First-principles data

r2SCAN run on D019 Ir3W, palladium replacing tungsten, 1 in 6 finished: electronic density of states near the Fermi level (within about 0.4 eV) = 0.654 states/eV per atom
MACE-MPA-0 (machine-learned potential) run on ZnSrBaSeO6 (F-43m, #216) (remark: doubtful: the cell and its end members may not have kept one structure) finished: ΔH_mix relative to Ba2ZnSeO6 (Fm-3m) and Sr2ZnSeO6 (Fm-3m) = 9.037 meV/atom
r2SCAN run on La2Au4ZnGa3 (C222), Zr substituting for La, 1 in 6 finished: electronic density of states near the Fermi level (within about 0.4 eV) = 0.515 states/eV per atom
BEEF-vdW run on BiTi4N2S (P-6m2, #187), (11-20) facet, 6.4 Å film (remark: doubtful: it includes the strain energy of another functional's geometry) finished: surface energy γ = 1.34 J/m2
r²SCAN+rVV10 run on FeCa3N3 (P63/m, #176), neutral calcium self-interstitial, 28-atom cell, from the pure elements finished: formation energy = 0.85 eV
HSEsol run on FeIr2 (P-3m1), Co substituting for Fe, 1 in 9 finished: electronic density of states near the Fermi level (within about 0.4 eV) = 0.652 states/eV per atom, spin polarisation of the electronic states near the Fermi level = 2.19 %, net spin magnetisation per cell = 28.53 Bohr magnetons, largest local spin magnetic moment μ_spin = 3.461 Bohr magnetons
SCAN+rVV10 run on Ni2V3 (I4/mmm, #139) (remark: doubtful: it includes the strain energy of another functional's geometry) finished: heat of formation = -0.18 eV per atom
PET-OMAD-S (machine-learned potential) run on Al3Rh (P63/mmc, #194), (11-20) facet, 6.4 Å film finished: surface energy γ = 1.34 J/m2
optPBE-vdW run on BiPt9Hf2 (P4/mmm, #123) finished: electronic density of states near the Fermi level (within about 0.4 eV) = 0.438 states/eV per atom
r2SCAN run on La3Al2Sn2 (Immm), (100) surface, 11.0 Å film finished: electronic density of states near the Fermi level (within about 0.2 eV) = 0.874 states/eV per atom
PBEsol run on CoFe4Mn3 (C2/m, #12), neutral manganese monovacancy (next to 4 Fe and 4 Mn), 32-atom cell (remark: doubtful) finished: electronic density of states near the Fermi level (within about 0.4 eV) = 1.178 states/eV per atom, spin polarisation of the electronic states near the Fermi level = 25.80 %, net spin magnetisation per cell = 51.88 Bohr magnetons, largest local spin magnetic moment μ_spin = 2.411 Bohr magnetons
r2SCAN run on CrCs4Se2S2 (C2, #5) (remark: doubtful) finished: directionally averaged hole effective mass (harmonic mean) = 2.379 m_e
r2SCAN run on GaRh6V (P4/mmm, #123), nickel replacing rhodium (next to 8 Rh and 4 V), 1 in 24 finished: ΔE_sub = 0.14 eV
PBEsol run on Pd2ZrSc3 (P4/mmm, #123), (101) facet, 12.6 Å film finished: WF = 3.80 eV
PBEsol+D3(BJ) run on SbInSeTe2 (R3m, #160), isolated sheet, 1 layer (remark: doubtful) finished: CBM depth below vacuum = 4.14 eV
r2SCAN run on InCs2Cl5 (I4mm, #107), neutral chlorine monovacancy (5-fold site), 32-atom cell finished: net spin magnetisation per cell = 0.998 Bohr magnetons, largest local spin magnetic moment μ_spin = 0.318 Bohr magnetons